First-principles data

MgHfTi2C [P4/mmm], neutral Hf vacancy, 30-atom cell by DFT (r2SCAN) => mean outward NN displacement Δr around the defect 0.038 Å, maximum host-atom displacement 0.120 Å
Zr2ZnN [Cmcm, orthorhombic], (100)-oriented surface, 8.1 Å thick film by DFT (PBEsol) => surface energy σ 2.19 J/m^2